{"compound": "the aqueous cleavage of the Si-N bond of Si(NH2)-NH at a corner of the cage Si4(NH)6, whose other corners bear H (a cluster model of silicon nitride) by OH⁻", "system": "3 further explicit waters, etchant at 1 mol/L, associative path", "method": "r²SCAN-D4/SMD//B3LYP-D4", "remark": "this method missed its lab check; the change with temperature is unreliable; ωB97M-V's Si-N barriers are far below those from measured etch rates", "log10 of the Eyring rate per bond in s⁻¹ (80 °C, 1 mol/L of etchant)": 4.0}
{"compound": "aqueous cleavage of the Si-F bond of Si(OSiH3)3-F (a cluster model of fluorinated SiO2) by H3PO4", "system": "3 added explicit waters, c(etchant) = 1 mol/L, along the associative path", "method": "PBE0-D3(BJ)/SMD//B3LYP-D4", "remark": "this method missed its lab check; the change with temperature is unreliable", "log10 of the Eyring rate per bond in s⁻¹ (80 °C, 1 mol/L of etchant)": 0.3, "log10 of the Eyring rate per bond in s⁻¹ (160 °C, 1 mol/L of etchant)": 0.4}
{"compound": "the aqueous cleavage of the Si-Si bond of Si(BH3⁻)(SiH3)(OH)-SiH3 (a cluster model of silicon with boron) by OH⁻", "system": "3 further explicit waters, etchant at 1 mol/L, associative path", "method": "r²SCAN-D4/SMD//B3LYP-D4", "remark": "this method missed its lab check; the change with temperature is unreliable; continuum solvation is poor at so high a charge", "log10 of the Eyring rate per bond in s⁻¹ (80 °C, 1 mol/L of etchant)": 0.3}
{"compound": "the aqueous cleavage of the Si-Ge bond of Si(OSiH3)2(GeH3)-GeH3 (a cluster model of SiGe under its native oxide) by OH⁻", "system": "3 further explicit waters, etchant at 1 mol/L, associative path", "method": "PBE0-D3(BJ)/SMD//B3LYP-D4", "remark": "this method missed its lab check; the change with temperature is unreliable; ωB97M-V's barriers for Ge and SiGe are far above those from measured etch rates", "log10 of the Eyring rate per bond in s⁻¹ (80 °C, 1 mol/L of etchant)": 5.0}
{"compound": "the aqueous cleavage of the Al-O bond of Al(OH)F(H2O)-OAl(OH)2(H2O) (a cluster model of Al2O3) by water", "system": "3 further explicit waters, in pure water, hydrolysis", "method": "PBE0-D3(BJ)/SMD//B3LYP-D4", "remark": "this method missed its lab check; the change with temperature is unreliable; the metal has fewer neighbors than in many solids, so may react far more easily than its film; the metal may hold too few waters; ωB97M-V's barriers on metals are below measured ones; forms with a further bridge, which can be much lower, were left out", "log10 of the Eyring rate per bond in s⁻¹ (80 °C, in pure water)": 8.0, "log10 of the Eyring rate per bond in s⁻¹ (160 °C, in pure water)": 7.8}
{"compound": "the aqueous cleavage of the Si-C bond of Si(OH)3-CH2SiH3 (a cluster model of SiC or SiCO) by HF2⁻", "system": "1 further explicit water, etchant at 1 mol/L, associative path", "method": "DLPNO-CCSD(T)/CBS//B3LYP-D4 plus ωB97M-V/SMD solvation", "remark": "this method missed its lab check; the change with temperature is unreliable; B3LYP-D4 and ωB97M-V disagree, so the saddle may be misplaced; with so few waters the separated reactants lie too high, so the etchant seems too reactive", "log10 of the Eyring rate per bond in s⁻¹ (80 °C, 1 mol/L of etchant)": -8.9}
{"compound": "the aqueous cleavage of the Si-O bond of Si(OH)-O at a corner of the cage Si4O6, whose other corners bear H (a cluster model of SiO2) by OH⁻", "system": "3 further explicit waters, etchant at 1 mol/L, associative path", "method": "LC-ωPBE-D3(BJ)/SMD//B3LYP-D4", "remark": "this method missed its lab check; the change with temperature is unreliable", "log10 of the Eyring rate per bond in s⁻¹ (80 °C, 1 mol/L of etchant)": 3.3}
{"compound": "aqueous GeH(GeH3)F–H + F⁻ reaction (Ge–H scission, cluster model of germanium)", "system": "3 added explicit waters, c(etchant) = 1 mol/L, along the associative path", "method": "PBE0-D3(BJ)/SMD//B3LYP-D4", "remark": "this method missed its lab check; the change with temperature is unreliable; a lower path may exist; ωB97M-V's barriers for Ge and SiGe are far above those from measured etch rates", "log10 of the Eyring rate per bond in s⁻¹ (80 °C, 1 mol/L of etchant)": -11.6}
{"compound": "aqueous-phase scission of the silicon–oxygen bond in Si(OH)2F-OSiH3 (a molecular model for SiO2) by H2O2 (whose oxygen–oxygen bond stays intact)", "system": "3 added explicit waters, c(etchant) = 1 mol/L, along the associative path", "method": "PBE0-D3(BJ)/SMD//B3LYP-D4", "remark": "this method missed its lab check; the change with temperature is unreliable", "log10 of the Eyring rate per bond in s⁻¹ (80 °C, 1 mol/L of etchant)": -0.4}
{"compound": "the aqueous cleavage of the Si-O bond of Si(NH2)3-OSiH3 (a cluster model of silicon oxynitride) by water", "system": "3 further explicit waters, in pure water, associative path", "method": "ωB97M-V/C-PCM//B3LYP-D4", "remark": "this method missed its lab check; the change with temperature is unreliable; probably overstates the barrier, as another protonated group would leave first", "log10 of the Eyring rate per bond in s⁻¹ (80 °C, in pure water)": -0.4, "log10 of the Eyring rate per bond in s⁻¹ (160 °C, in pure water)": 0.5}
{"compound": "attack of HCl(aq) that breaks the Si–N bond of Si(NHSiH3)2(OH)-NHSiH3 (a cluster representing silicon nitride)", "system": "associative mechanism, 3 additional explicit waters, preformed etchant complex at 1 mol/L", "method": "ωB97M-V/C-PCM//B3LYP-D4", "remark": "this method missed its lab check; the change with temperature is unreliable; ωB97M-V's Si-N barriers are far below those from measured etch rates", "log10 of the Eyring rate per bond in s⁻¹ (80 °C, 1 mol/L of preassociated etchant)": 5.4}
{"compound": "aqueous Ge–H oxidation of germanium, modeled as a Ge(GeH3)2F-H cluster, with peracetic acid as the oxidant", "system": "microsolvated by 3 additional H2O, c(etchant) = 1 mol/L, oxidation in multiple steps", "method": "r²SCAN-D4/SMD//B3LYP-D4", "remark": "this method missed its lab check; the change with temperature is unreliable; B3LYP-D4 and ωB97M-V disagree, so the saddle may be misplaced; ωB97M-V's barriers for Ge and SiGe are far above those from measured etch rates", "log10 of the Eyring rate per bond in s⁻¹ (80 °C, 1 mol/L of etchant)": 2.4}